Computed values

Within r²SCAN, orthorhombic Mg-Nb-Zn compound Mg14NbZn in No. 38 is found to have a formation energy of 0.07 eV per atom. Bi2Fe2Al2O9 in Pbam was studied in r2SCAN+U, where its electron effective mass m* equals 36.00 m₀. Within r2SCAN+rVV10, orthorhombic Rb2P3 (rubidium phosphide) in No. 69 is found to have a number of 4p electrons per rubidium atom in filled states of 6.0, a band center ε_4p − E_VBM of occupied Rb states of -12.00 eV, a number of 3p electrons per phosphorus atom in filled states of 3.8 and a band center ε_3p − E_VBM of occupied P states of -3.45 eV. Within HSE06, orthorhombic MnSnCl4 (manganese tin chloride) in No. 31 is found to have a calculated band gap of 4.14 eV. Within r²SCAN, orthorhombic ErPd2Si (erbium palladium silicide) in No. 62 is found to have an avg. Bader charge (Er) of 1.69 e, an avg. Bader charge (Pd) of -0.88 e and an avg. Bader charge (Si) of 0.07 e. Within r²SCAN, Ra2LuIrO6 in Fm-3m is found to have a number of 2p electrons per oxygen atom in filled states of 5.1 and an O 2p-band center vs. EF (occupied states) of -3.52 eV. Within r2SCAN+U+rVV10, trigonal KUVCl6 (potassium uranium vanadium chloride) in No. 163 is found to have a distance between the nearest vanadium and chlorine atoms of 2.51 angstrom, a distance between the nearest uranium and chlorine atoms of 2.76 angstrom and a distance between the nearest potassium and chlorine atoms of 3.07 angstrom. Within r2SCAN+U, Mn3OF8 in P-1 is found to have a ΔE_hull of 55 meV/atom and a ρ of 3.90 g/cm3. Within r2SCAN+rVV10, C8H12Cl2N6O4 in C2/c is found to have an electric field gradient (EFG) Vzz at chlorine nuclei of 33.6 ×10²¹ V/m², an EFG asymmetry parameter η at the Cl site of 0.11, a Cl quadrupolar coupling constant CQ (absolute value) of 66.4 MHz and a highest-frequency Cl NQR line of 33.3 MHz. Within r²SCAN, monoclinic Sc4ZrO (scandium zirconium oxide) in No. 15 is found to have a C11 of 145 GPa, a C12 of 56.8 GPa, a C13 of 45.3 GPa, a C22 of 144 GPa, a C23 of 59.1 GPa and a C33 of 148 GPa. Ba2In2SnBi4 in C2/m was studied in r2SCAN+rVV10, where its electric field gradient (EFG) Vzz at barium nuclei equals -3.51 ×10²¹ V/m², its EFG asymmetry parameter η at the Ba site equals 0.03, its Ba quadrupolar coupling constant CQ (absolute value) equals 20.0 MHz, its highest-frequency Ba NQR line equals 10.0 MHz, its electric field gradient (EFG) Vzz at indium nuclei equals 8.54 ×10²¹ V/m² and its EFG asymmetry parameter η at the In site equals 0.80. LaAuSnS in R-3m was studied in r2SCAN+rVV10, where its wavelength of the dip in R(λ) equals 700 nm and its reflectance R(λ_dip) equals 37 %. rhombohedral Y4Rh9Si5 (yttrium rhodium silicide) in No. 166 was studied in r²SCAN, where its average Bader volume per Y atom equals 14.8 Å^3, its average Bader volume per Rh atom equals 19.2 Å^3 and its average Bader volume per Si atom equals 12.1 Å^3. Within r²SCAN, monoclinic SrGaTeO5 in No. 15 is found to have an interband imaginary permittivity ε″ at 0.5 eV of 13, an interband imaginary permittivity ε″ at 0.75 eV of 3.0, an interband imaginary permittivity ε″ at 1 eV of 1.2, an interband imaginary permittivity ε″ at 1.25 eV of 0.69, an interband imaginary permittivity ε″ at 1.5 eV of 0.49 and an interband imaginary permittivity ε″ at 2 eV of 0.06. Within r2SCAN+U, Na2CrCl2F2 in P-1 is found to have an electron effective mass m* of 2.50 m₀. Within r²SCAN, tetragonal Hf-Cu-Zn compound Hf2Cu2Zn in No. 127 is found to have a ρλ product along the least favorable axis of 30.7 ×10⁻¹⁶ Ω m². rhombohedral NaLi6TaO6 (sodium lithium tantalum oxide) in No. 166 was studied in r2SCAN shifted to the HSE06 gap, where its RI (long-wavelength limit) equals 1.78, its electronic part of the relative permittivity (εel) equals 3.16, its refractive index at a wavelength of 589 nm equals 1.81, its optical anisotropy Δn in the long-wavelength limit equals 0.036, its birefringence at 589 nm equals 0.039 and its constringence equals 38. monoclinic Li2UTiS4 (lithium uranium titanium sulfide) in No. 10 was studied in r²SCAN, where its abs(m_spin) on U (SOC) equals 1.99 μB and its abs(m_spin) on Ti (SOC) equals 1.16 μB. Within HSE06, hexagonal indium iodate (In(IO3)3) in No. 173 is found to have a calculated band gap of 5.03 eV. rhombohedral Ca3TaNb3N8 (calcium tantalum niobium nitride) in No. 166 was studied in r²SCAN, where its electric field gradient (EFG) Vzz at calcium nuclei equals -3.24 ×10²¹ V/m², its EFG asymmetry parameter η at the Ca site equals 0.03, its Ca quadrupolar coupling constant CQ (absolute value) equals 3.20 MHz, its highest-frequency Ca NQR line equals 0.686 MHz, its electric field gradient (EFG) Vzz at tantalum nuclei equals -1.08 ×10²¹ V/m² and its EFG asymmetry parameter η at the Ta site equals 0.00. Within r2SCAN+rVV10, monoclinic C6H4Ag2N2O5 in No. 14 is found to have a number of 2p electrons per nitrogen atom in filled states of 3.3, a band center ε_2p − E_VBM of occupied N states of -5.51 eV, a number of 1s electrons per hydrogen atom in filled states of 0.5 and a band center ε_1s − E_VBM of occupied H states of -7.51 eV. Within r²SCAN, rhombohedral Ac2MnPuS6 (actinium manganese plutonium sulfide) in No. 148 is found to have an abs(m_spin) on Mn (SOC) of 4.15 μB, an abs(m_spin) on Pu (SOC) of 4.03 μB and a total spin moment (SOC included) of 8.85 μB per formula unit. Within r²SCAN, β-tin tetraborate is found to have an electron effective mass m* of 0.68 m₀. Within r²SCAN, Rh2AgB in P-3m1 is found to have an incompressibility of 156 GPa.